Formula, Space group, Case, Theory, Remark, Result
reaction Ni(CH3CH(CH2)CH3)Cl* + H* → NiCl* + CH3CH(CH3)CH3* on Al/Ni-terminated NiAl(110), -, -, rev-vdW-DF2, this method puts whole depositions too far uphill, reaction energy with each species adsorbed separately -0.25 eV
amorphous In-Ga-Zn-O (In:Ga:Zn = 1:1:4), -, "O atom (bonded to 1 In, 1 Ga and 2 Zn; 2.93 Å from the defect) at an O vacancy holding one H (charge +1; as H on metal; the missing O was bonded to 1 In and 2 Zn; nearest metals Zn at 1.8 Å, In at 2.0 Å, Zn at 3.0 Å, Zn at 3.1 Å and Ga at 3.1 Å)", r²SCAN, "not checked against measurements; a learned potential made the glass; without the cell's charged background, about 0.2 eV higher per unit of positive charge; with the core hole its sign may differ", "O 1s binding energy shift in the initial-state approximation, relative to the O mean in the pristine film 0.30 eV; ΔEB(O 1s, initial state) with respect to the same site in the defect-free cell 0.14 eV"
homogeneous gas reaction in which SiH(CH3)3 and Al(CH3)3 swap ligands to yield Si(CH3)4 and AlH(CH3)2, -, -, PW6B95-D3(BJ)//ωB97X-D3(BJ), not checked against measurements, activation enthalpy ΔH‡ at 298 K for the singlet pathway from isolated reactants 83.2 kJ mol⁻¹
HfSi, Pnma, 0.2 at.% excess Si, r2SCAN + dilute-defect thermodynamics, this method missed its lab check on diffusion in compounds; a lower path may exist, "Q_eff (E_f + Em) for diffusion via Hf vacancies, ∥ a, 300 °C 4.62 eV; effective activation energy for diffusion along a via the Si antisite-vacancy pair at 300 °C (formation + migration) 4.18 eV; total effective activation energy along a for diffusion by vacancy pairs (divacancies) at 300 °C, formation plus migration 6.08 eV; total effective diffusion barrier (formation + migration) for Hf_i along [100] at 300 °C 11.61 eV"
gas-phase dissociative ionization e⁻ + GaMe(NH2)2 → Ga(NH2)2⁺ + CH3 + 2 e⁻, -, -, B2GP-PLYP-D3(BJ)//ωB97X-D3(BJ), not checked against measurements, thermochemical threshold at 0 K 9.91 eV
hydroxyl-covered monoclinic HfO2(-111) with OH densities of 2.3 nm⁻² (terminal) and 2.3 nm⁻² (bridging), -, "O atom (in C2H7HfO3; bonded to C and Hf, and to Hf of the surface; one of 2 alike) of the adsorbed product of the step O-Hf(OMe)3* + H2O → O-Hf(OH)(OMe)2* + MeOH (earlier: Hf(OMe)4 monomer binds at O-H and loses OMe as MeOH), surface concentration Γ = 0.76 nm⁻²", r2SCAN+rVV10, the product may have lower forms, length of the O–C bond 1.43 Å; length of the O–Hf bond 2.05 Å; adsorbate–surface O–Hf bond length 2.24 Å; z coordinate relative to the highest non-hydrogen atom of the slab without adsorbate 0.4 Å
uncovered TiN(100) compared with amorphous SiO2 having an OH density of 4.1 nm⁻², -, "initial uptake of bis(cyclopentadienyl)ruthenium after the inhibitor trimethoxy(propyl)silane (100 Pa; a full layer wherever it stays), precursor pressure at the surface 10 Pa", transition-state theory on r2SCAN+rVV10 (no better than guessing on published processes), "this method missed its lab check on sticking probabilities; first steps on ideal surfaces, not a film's selectivity; one patch of a glass that a learned potential made; the limits are for a further step that takes 1 s or no time; the slab has a lower form; this approach missed its lab check on selectivity; uptake on TiN(100) may be too high", lower limit of the base-10 logarithm of the rate of uptake on TiN(100) relative to that on SiO2 at 150 °C -5.5; lower limit of the base-10 logarithm of the rate of uptake on TiN(100) relative to that on SiO2 at 250 °C 4.5; lower limit of the base-10 logarithm of the rate of uptake on TiN(100) relative to that on SiO2 at 350 °C 3.1; upper limit of lg(R_TiN(100)/R_SiO2) at T = 150 °C -3.2; upper limit of lg(R_TiN(100)/R_SiO2) at T = 250 °C 9.3; upper limit of lg(R_TiN(100)/R_SiO2) at T = 350 °C 7.2
subsurface interstitial N under the Mo(110) surface, -, "1.8 N atoms/nm², most stable site up to 2.15 Å deep", RPBE on rescaled rev-vdW-DF2 geometries, the same calculation in rev-vdW-DF2 missed its lab check on pure metals, absorption energy of N relative to NH3(g) − 3/2 H2(g) (negative = exothermic) 1.25 eV; E_rel with respect to N_ads 1.87 eV
underdense amorphous InGaZnO4 of density 5.24 g/cm³, -, "O atom (neighbours In at 2.05 Å (which has 3 O), In at 2.05 Å (5 O), In at 2.14 Å (5 O); 2.2 Å from the defect) at an O vacancy (charge +1; the missing O was bonded to 3 In and 1 Zn; nearest metals In at 1.6 Å, In at 2.0 Å, In at 2.8 Å, Zn at 2.8 Å and Zn at 3.3 Å)", r²SCAN, a learned potential made the glass; this form is never the stable one in HSE06, Ns↑ − Ns↓ in the atom's PAW sphere 0.003 electrons; p contribution to the atom's net spin in its projector augmented-wave (PAW) sphere 0.059 electrons
Heusler MgNi2Sn, -, "monocrystalline with (111) top facet, current flow along [10-1], zero surface specularity", r2SCAN + a Boltzmann size-effect model, not checked against measurements; its bulk resistivity comes from a calculation that missed its lab check, resistivity of a 5 nm wide square wire at 295 K 27.0 micro-ohm cm; resistivity of a 10 nm wide square wire at 295 K 18.0 micro-ohm cm; resistivity of a 20 nm wide square wire at 295 K 13.2 micro-ohm cm
"aqueous conversion of [Co(NH3)2(OH)(H2O)3]⁺ (octahedral, quartet) to [Co(NH3)2(OH)(H2O)]⁺ (tetrahedral, quartet)", -, equation balanced using liquid H2O, LC-ωPBE-D3(BJ)/SMD//B3LYP-D4 with no outer waters, not checked against measurements, Gibbs energy change under standard-state conditions at 25 °C -27.5 kJ mol⁻¹
Ga-doped wurtzite Al0.67Sc0.33N with Ga on 8.33% of cation sites, -, "(0001) film, εxx = εyy = -2%, single SQS cell (Al28Sc16Ga4N48), single ferroelectric domain", DFT-LDA, not checked against measurements, "piezoelectric tensor component e33 1.94 C m⁻²; piezoelectric tensor component e31 -0.80 C m⁻²; piezoelectric tensor component e15 -0.41 C m⁻²; thin-film piezoelectric stress constant e31,f (clamped) -1.91 C m⁻²"
gas-phase reaction Ta(NtBu)(NEt2)3 + H2 → Ta(NtBu)H(NEt2)2 + HNEt2, -, -, ωB97M(2)//PBE0-D3(BJ), not checked against measurements, 298 K reaction enthalpy 81.1 kJ mol⁻¹
isolated neutral Pd–La atom pair, -, "lowest potential curve found, separated-atom asymptote set to zero", scalar-relativistic r2SCAN, not checked against measurements, interatomic potential at 0.35 Å 9404.8 eV; interatomic potential at 0.4 Å 6538.1 eV; interatomic potential at 0.45 Å 4710.2 eV; interatomic potential at 0.5 Å 3467.0 eV; interatomic potential at 0.6 Å 1929.7 eV; interatomic potential at 0.7 Å 1116.0 eV
EI fragmentation AlCl2(OH2) + e⁻ → [H2O]⁺ + AlCl2 + 2e⁻ (gas phase), -, -, B2GP-PLYP-D3(BJ)//ωB97X-D3(BJ), not checked against measurements, thermochemical threshold at 0 K 13.26 eV
atomic hydrogen adsorbed on the clean (100) facet of Cu, -, at an adsorbate coverage of 0.99 per square nanometre, rev-vdW-DF2, the same calculation in r2SCAN+rVV10 missed its lab check, adsorbate binding energy Eb (more negative = stronger binding) -2.56 eV; adsorption energy relative to ½ H2 -0.13 eV
bond scission step SiI3OCH(CH2N(CH3)2)(CH3)* → SiI2OCH(CH2N(CH3)2)(CH3)* + I* on the Si termination of NiSi2(111), -, -, RPBE//rev-vdW-DF2, not checked against measurements, reaction energy with each species adsorbed separately -0.94 eV
the aqueous cleavage of the Si-N bond of Si(NH2)2(OH)-NHSiH3 (a cluster model of silicon nitride) by OH⁻, -, "1 further explicit water, etchant at 1 mol/L, associative path", ωB97M-V/SMD//B3LYP-D4, "this method missed its lab check; with so few waters the separated reactants lie too high, so the etchant seems too reactive; ωB97M-V's Si-N barriers are far below those from measured etch rates", "Gibbs free energy of activation ΔG‡ at 25 °C for the greatest climb from the reactants or any previously reached minimum 49.5 kJ mol⁻¹; common logarithm of the transition-state theory (TST) rate per bond per second in 1 molar etchant at 25 °C 4.1; log k2 (Eyring, per bond, k2 in M⁻¹ s⁻¹, 25 °C, infinite dilution) 5.4"
dipolar dissociation (DD) channel e⁻ + AsClBr → Br⁻ + [AsCl]⁺ + e⁻ (gas phase), -, -, ωB97M-V//ωB97X-D3(BJ), not checked against measurements, thermochemical threshold at 0 K 8.18 eV
bare monoclinic ZrO2(-111), -, "ordered monolayer of the amine C4H11N (R-NH2 → RNH2*, R = butyl), 4.51 molecules per nm², 2 per cell", rev-vdW-DF2, this kind of calculation missed its lab check, "SAM thickness (uncoated surface's top atom to molecules' top atom, H atoms excluded) 5.8 Å"
surface reaction O2(ad) → 2 O(ad) on Rh(111) with coadsorbed cyclopentadienyl at 1.3 nm⁻², -, periodic surface cell of 1.57 square nanometres, harmonic transition-state theory on optB88-vdW//rev-vdW-DF2, the same calculation in rev-vdW-DF2 missed its lab check on clean surfaces' barriers, "log10 k_fwd (s⁻¹) at 200 °C 12.6; log10 k_fwd (s⁻¹) at 300 °C 12.7; log10 k_fwd (s⁻¹) at 400 °C 12.7; 300 °C reverse rate constant per site at unit coverages, log10(k/s⁻¹) -9.6"
MoPt2Si3, Pmc21, "r2SCAN structure, axes a < c < b", LAK, -, ⟨vF⟩ 6.75 ×10⁵ m/s
bare Ru(0001) versus methylated amorphous SiO2 (SiOCH model) with 2.8 Si-CH3 per nm² and 1.4 OH per nm², -, "initial uptake of bis(ethylcyclopentadienyl)ruthenium after the inhibitor butanal (100 Pa; a full layer wherever it stays), precursor pressure at the surface 10 Pa", transition-state theory on rev-vdW-DF2//r2SCAN+rVV10 (no better than guessing on published processes), "this method missed its lab check on sticking probabilities; first steps on ideal surfaces, not a film's selectivity; one patch of a glass that a learned potential made; the slab may have a lower form; this approach missed its lab check on selectivity; uptake on Ru(0001) is rough; uptake on SiOCH may be too high", orders of magnitude by which uptake on Ru(0001) is faster than on SiOCH at 250 °C 5.2; orders of magnitude by which uptake on Ru(0001) is faster than on SiOCH at 350 °C 3.6
gas-phase dissociation ZrCp(OH)3 → ZrCp(OH)2 + OH, -, -, PBE0-D3(BJ)//ωB97X-D3(BJ), not checked against measurements, dissociation energy at 0 K 4.89 eV